1. rhombohedral N4Nb2TaTi (space group R-3m, No. 166): MACE-MPA-0 (machine-learned potential) formation energy -1.18 eV/atom
2. monoclinic Br4Ti (space group C2/c, No. 15), (001) in-plane biaxial strain of +2.4%: PBE (remark: doubtful) hole mass (harmonic mean over directions) 1.047 m_e
3. PPbS3, two-dimensional crystal: HSE06@PBE ionization energy 6.46 eV
4. monoclinic GaNaO6Si2 (space group C2/c, No. 15): PBE shortest distance from Ga to its first shell of neighbours 1.943 Å, longest distance from Ga to its first shell of neighbours 2.119 Å
5. trigonal BiSb5Te6 (space group P3m1, No. 156), -0.5% uniaxial deformation along [11-20]: PET-OMAD-S+D3(BJ) (machine-learned potential) volume 29.7 Å³/atom
6. tetragonal BiNa (space group P4/mmm, No. 123), pressure: 1.5 GPa: revPBE (remark: without LO-TO splitting) highest zone-center phonon frequency 164 cm-1
7. tetragonal NbO6Pb2Zr (space group P4/mmm, No. 123): r2SCAN formation energy -2.40 eV/atom
8. GaAlNAs (space group P3m1): r2SCAN density 4.662 g/cm³, mean distance to the nearest neighbour 2.058 Å, lattice constant a 3.583 Å, lattice constant c 5.948 Å, mean distance from the As site to its 4 nearest neighbours 2.362 Å
9. monoclinic AuIrMn3Mo3 (space group Pm, No. 6): PET-OMat-S (machine-learned potential) formation energy 0.02 eV/atom
10. tetragonal Al2CuNi (space group P4/mmm, No. 123), (001) in-plane biaxial strain of +3%: PBE lowest optical phonon at the zone centre (negative if imaginary) 138.1 cm⁻¹
11. NbSiCSn (space group R3m): LDA volume 16.3 Å³/atom
12. InAl5As6 (space group P3m1), +3.6% shear strain between [1-100] and [11-20]: PBEsol (remark: without LO-TO splitting) highest zone-center phonon frequency 379 cm-1
13. rhombohedral ordered In0.5GaAl0.5O3 (space group R3, No. 146): PBE volume 10.4 Å³/atom
14. trigonal ordered CuGa0.5Al0.5O2 (space group P-3m1, No. 164), (0001) in-plane biaxial strain of -1%: PBEsol strain normal to the (0001) plane 0.384 %
15. tetragonal BrCNaSr2 (space group P4mm, No. 99): PBE lattice constant a 5.493 Å, lattice constant c 5.118 Å, density 3.120 g/cm³, mean distance to the nearest neighbour 2.736 Å
16. trigonal Co2Fe3Pd (space group P-3m1, No. 164): EAM (force field) volume 11.9 Å³/atom